First-principles data

| Compound | Case | Functional | Remark | Result |
|---|---|---|---|---|
| V_O with added H near the a-SiO$_2$/a-InGaZnO$_4$ interface | 0.8 Å into the amorphous InGaZnO4 from interface 1 | r2SCAN | one site in one model; the passivant doesn't stay bonded at the defect; this method missed its lab check | equilibrium O-H bond length, charge state +3 0.976 Å; harmonic O-H stretch wavenumber, charge state +3 3524 cm⁻¹; O-H stretch wavenumber with anharmonic correction, charge +3 3288 cm⁻¹; harmonic ν̃(O–D) for defect charge +3 2566 cm⁻¹; anharmonic O-D stretching frequency, charge state +3 2441 cm⁻¹ |
| V_In with added H near the a-HfO$_2$/a-In$_3$GaZn$_2$O$_8$ interface | 3.2 Å into the amorphous In3GaZn2O8 from interface 1 | r2SCAN | one site in one model; this method missed its lab check | equilibrium O-H bond length, charge state 0 0.980 Å; harmonic O-H stretch wavenumber, charge state 0 3462 cm⁻¹; O-H stretch wavenumber with anharmonic correction, charge 0 3210 cm⁻¹; harmonic ν̃(O–D) for defect charge 0 2520 cm⁻¹; anharmonic O-D stretching frequency, charge state 0 2388 cm⁻¹ |